Formula; Theory; Remark; Terrace hopping rate per path at 25 °C [s⁻¹]; Terrace hopping rate per path at 100 °C [s⁻¹]; Terrace hopping rate per path at 250 °C [s⁻¹]; Terrace hopping rate per path at 400 °C [s⁻¹]
isolated Hf adatom at the A step of stepped Rh(111) (square microfacet); transition-state theory on PBEsol; the same calculation in r2SCAN+rVV10 missed its lab check on barriers; 7.4e+06; 9e+07; 1.5e+09; 7.5e+09